Formula, Space group, Case, Functional, Remark, Result
a (110) superlattice of rock-salt MgO and BeO, -, "7 and 1 cation planes in turn, stress-free, space group Pm, pseudocubic axes a ≤ b", r²SCAN+rVV10, not checked against measurements, mean polar displacement of Mg along a 0.012 Å; mean polar displacement of Mg along b 0.012 Å; mean polar displacement of Mg along c 0.055 Å; ionic polarization from formal charges 26.1 μC/cm²
hydroxylated monoclinic HfO₂(-111) (2.3 terminal OH and 2.3 bridging OH per nm²) with adsorbed CHF₃, -, "adsorbed without dissociation, 0.76/nm²", rev-vdW-DF2//r²SCAN+rVV10, not checked against measurements, adsorption energy (negative if bound) -0.51 eV
interstitial hydrogen in amorphous InGaZnO₄ quenched at 3 K/ps, -, "q = +1, O–H group with O–Zn = 1.97, 1.99 Å and H···O = 2.03 Å to the next O", r²SCAN, a learned potential made the glass; this method's wavenumbers just missed their lab check, harmonic O-H stretch wavenumber 3597 cm-1; O-H bond length 0.972 Å; Bader charge of H 0.58 e
zinc blende Ge₀.₅Si₀.₅, -, iodine incorporated on the germanium sublattice (IGe), HSE06, -, transition level above valence band (+2/+1) 0.34 eV; transition level below conduction band (+2/+1) 0.75 eV
bare TiN(100) slab, -, "MoOF4 adsorbed on a full inhibitor layer of butanethiol (bound by BuSH → C4H9S* + ½ H2; 5.6 per nm²), simulation cell cross-section 1.78 nm²", r²SCAN+rVV10, "its electronic state is in doubt; the adsorbed precursor is ionized, so this holds only at about one per cell; the reference layer relaxed to a lower form", shortest distance from the molecule's Mo to an inhibitor's C 3.35 Å; height of the precursor's Mo above the undisturbed layer's top heavy atom 2.9 Å; net Bader charge of the adsorbed molecule -0.41 e
AlH₂I* on Al/Ir-terminated IrAl(110), -, -, detailed balance with unit sticking on optB88-vdW//rev-vdW-DF2, the same calculation in rev-vdW-DF2 missed its lab check on binding energies; a bond is so stretched that an adsorbate may be little more than its pieces, log10 of the desorption rate constant in s⁻¹ (200 °C) -19.3; log10 of the desorption rate constant in s⁻¹ (300 °C) -13.0; log10 of the desorption rate constant in s⁻¹ (400 °C) -8.7
amorphous oxide with a metal composition of In:Ga:Zn = 2:2:1, -, "Zn atom (bonded to 4 O; 2.32 Å from the defect) at interstitial H (charge +1; as a hydroxyl; nearest metals Zn at 2.3 Å, In at 2.5 Å, Zn at 2.6 Å, In at 2.6 Å and In at 2.8 Å)", r²SCAN, "not checked against measurements; a learned potential made the glass; without the cell's charged background, about 0.2 eV higher per unit of positive charge; with the core hole its sign may differ", initial-state Zn 1s binding-energy shift (relative to its element's mean in the defect-free film) 0.06 eV; initial-state Zn 1s binding-energy shift (relative to the same atom without the defect) 0.17 eV
bare monoclinic-phase ZrO₂ (-111) substrate, -, "surface Zr atom (bonded to 7 O, and to F of the adsorbate; 1.6 Å below the adsorbate-free surface's top heavy atom) beside reacted SiF4 (split into F3Si (on O and Zr) and F (on Zr)), coverage 0.75 × 10¹⁴ cm⁻²", r²SCAN+rVV10, other products may be lower, shortest bond length Zr-O 2.04 Å; longest bond length Zr-O 2.30 Å; bond length Zr-F (to the adsorbate) 2.65 Å
"Al–Pb pair (neutral atoms, isolated)", -, "pair energy minus the sum of the isolated-atom energies, lowest state found", scalar-relativistic ωB97M-V, not checked against measurements, interaction energy (0.6 Å apart) 892.9 eV; interaction energy (0.7 Å apart) 539.8 eV; interaction energy (0.8 Å apart) 339.0 eV; interaction energy (0.9 Å apart) 213.3 eV
a-SiO₂ with an OH site density of 4.1 sites/nm², -, "reaction O-H* + HfCp(NMe2)3 → O-Hf(C5H5)(NMe2)2* + HNMe2 (HfCp(NMe2)3 = (cyclopentadienyl)tris(dimethylamido)hafnium) at a full inhibitor layer of 1,2,4-triazole (bound by triazole + OH* → C2H2N3* + H2O; 3.4 per nm²), simulation cell cross-section 1.45 nm²", optB88-vdW//r²SCAN+rVV10, not checked against measurements; one patch of a glass that a learned potential made; the slab has a lower form, reaction energy (from the separated reactants to the separated products) -0.19 eV
aqueous cleavage of the B-N bond of B(OH)2-NHBH2 (a cluster model of boron nitride) by HF with H3O⁺, -, "1 M pre-complexed etchant, +3 explicit H2O, associative route", DLPNO-CCSD(T)/CBS//B3LYP-D4 plus ωB97M-V/SMD solvation, "this method missed its lab check; in ωB97M-V/SMD it lies below a neighboring minimum, so is no barrier from that side", "Gibbs energy of the second transition state relative to the separated reactants (H transfer, 25 °C) 35.2 kJ/mol"
theta-Al₂O₃, "C2/m, #12", "aluminum-site vacancy (VAl), charge -2, spin 1/2, on the Al site with 4 O at a mean 1.77 Å, about Cs symmetry, nucleus: Al with 4 O at 1.75 to 1.77 Å, 4.31 Å from the atom with the most spin, mean of 2 alike", PBEsol on HSE06 geometries, the isotropic part lacks core polarization, isotropic ²⁷Al hyperfine coupling a 1.05 MHz; axial ²⁷Al hyperfine coupling b (A∥ = a + 2b) 0.35 MHz
amorphous Si3N4 with 4.3 NH2 and 4.3 NH per nm², -, "reaction Mo(CO)6 → MoC6O6(NH2)* (in which the surface's Si-N bond parts, with what it took from the surface in brackets) at a full inhibitor layer of acetylacetone (enol) (bound by Hacac + NH2* → C5H7O2* + NH3; 3.4 per nm²), less one molecule per cell,, 1.16 nm² cell", optB88-vdW//r²SCAN+rVV10, not checked against measurements; an unconfirmed saddle; its edge-sharing tetrahedra may be unusually reactive; one patch of a glass that a learned potential made; the slab has a lower form, "transition-state energy (relative to the separated reactants) 0.81 eV; activation barrier (from the adsorbed state) 1.70 eV; shift of the transition-state energy by the inhibitor (inhibited less uninhibited surface, each at its best site) -0.09 eV"
MoN(PF₃)₂(ads) on β-Mo₂N(001) (Mo/N-term.), -, -, rev-vdW-DF2, -, Mo-N bond length within the adsorbate 1.91 Å
the gas-phase dissociation NiCl2(py) → NiCl2 + pyridine, -, py: pyridine, B2GP-PLYP-D3(BJ)//ωB97X-D3(BJ), not checked against measurements, bond dissociation energy at 0 K 1.50 eV
clean (110) surface of GaAs, -, "Cl atom (in Cl3Si; bonded to Si; one of 3 alike) of reacted SiCl4 (split into Cl3Si (on As) and Cl (on Ga)), coverage 0.74 × 10¹⁴ cm⁻²", HSE06 ΔSCF on r²SCAN+rVV10 geometries, "its lab check passed, but had no case like this; other products may be lower", "core-level Cl 2p3/2 binding energy (from the vacuum level of the adsorbate-free surface, calibrated to one measured line) 204.99 eV"
gaseous MgCl(OiPr), -, -, PBE0-D3(BJ), -, dipole moment 1.74 D; HOMO energy -7.39 eV; theoretical HOMO-LUMO gap 5.98 eV; zero-point energy 260.0 kJ/mol; standard entropy at 298 K 381 J/(mol K); harmonic wavenumber of the strongest infrared band 1270 cm-1
the Σ3 (33-2)/(-1 -1 14)[1-10] asymmetric tilt grain boundary in bcc Ta, -, -, RPBE, not checked against measurements, work of separation 4.22 J/m²
bare Si(100) slab with p(2×2) dimer buckling, -, "surface Si atom (bonded to 3 Si, and to N of the adsorbate; 0.3 Å below the adsorbate-free surface's top heavy atom; one of 2 alike) beside reacted Ta(NMe2)5 (split into C6H18N3Ta (on Si) and 2 × C2H6N (on Si)), coverage 0.85 × 10¹⁴ cm⁻²", HSE06 ΔSCF on r²SCAN+rVV10 geometries, "its lab check passed, but had no case like this; other products may be lower", "core-level Si 2p3/2 binding energy (from the vacuum level of the adsorbate-free surface, calibrated to one measured line) 104.86 eV; core-level Si 2p3/2 binding-energy shift (relative to the substrate's own line) 0.56 eV"
otherwise hydrogen-covered (0001) face of 4H-SiC with bilayer steps, -, "reaction C3H8(g) → CH(CH3)2* + H* (dissociative adsorption) at two neighbouring atoms of a step's edge (bare C and bare C), periodic surface cell, 2.62 nm²", r²SCAN+rVV10, not checked against measurements, adsorption energy before reaction (negative if bound) -0.26 eV; reaction energy (from the separated reactants to the product) -1.98 eV
"disordered RuO2 layer on Ru(0001), with 3.8 OH per nm² (a model of ruthenium's native oxide)", -, "inhibitor layer of acetylacetone (enol) (bound by Hacac + OH* → C5H7O2* + H2O), 1.57 nm² cell", RPBE//r²SCAN+rVV10, r2SCAN+rVV10 missed its lab check on layers' densities and losses; its electronic state is in doubt; one patch of a glass that a learned potential made; sensitive to the site, saturation coverage (until sites run out or further molecules gain over 1.2 eV less than the first) 2.5 molecules per nm²
TaSi₂, "P6₂22, #180", "neutral tantalum-site vacancy (VTa), chemical-potential range limited by precipitation of the pure elements or by vacancies forming spontaneously, without other compounds as competing phases", RPBE on r²SCAN geometries, not checked against measurements, formation energy (Ta-rich) 2.99 eV; formation energy (Si-rich) 1.66 eV
"Si dangling-bond defect backed by Ge, O and Si, one each, near the interface of HfO₂/SiO₂ on Si₀.₅Ge₀.₅(001) strained to Si", -, "0.7 Å into the Si0.5Ge0.5 from interface 1, the upper (001) face of Si0.5Ge0.5 against SiO2, total charge 0, reaction: Si• + HF → Si-F + H", LC-ωPBE, "one path at one site in one model; the released atom ends up bonded, not free; an end point may not be fully relaxed; not checked against measurements", energy of the initial state relative to the neutral dangling bond alone and HF in the gas -0.02 eV; energy of the transition state relative to the neutral dangling bond alone and HF in the gas 1.45 eV; energy of the final state relative to the neutral dangling bond alone and HF in the gas -0.70 eV; reaction energy from separated reactants to separated products -0.22 eV
TaF₃ on Al-terminated Al₃Ta(110), -, -, r²SCAN+rVV10//rev-vdW-DF2, the same calculation in rev-vdW-DF2 missed its lab check, "adsorption energy (negative if bound) -3.64 eV; formation energy (against Ta(s), HF(g) and H2(g)) -4.32 eV"